PBEsol predicts that the (110) surface of FeF2 (space group C2/m) (9.2 Å film) (remark: not the ground state) has a specific surface energy of 0.28 J/m².